Calculated properties

Q: What does Stillinger-Weber (force field) give for ordered ZnS₀.₅Te₀.₅ in P3m1, No. 156 (uniaxially strained by +1% along [112̄0]) (remark: without LO-TO splitting)?
A: The maximum zone-center phonon frequency (no LO-TO splitting) is 438 cm^-1.